Ti8O13 [P-1] (carriers: holes) was studied in HSE06 with spin-orbit coupling where it matters, averaged at 300 K, over all directions (remark: without spin-orbit coupling), where its HSE06 mean hole effective mass m_h* equals 3.67 m_e.